DFT results

PBE run on Mn3Ru3In2C2 (P4mm), sheared by +3.6% between the [001] and [110] axes finished: density of states within about 0.2 eV of the Fermi level = 0.565 states/eV per atom, spin polarisation near the Fermi level = -23.59 %, largest spin moment on one atom = 2.986 μB
PW91 run on PtNi2Si6 (P-3m1) finished: density of states within about 0.2 eV of the Fermi level = 0.299 states/eV per atom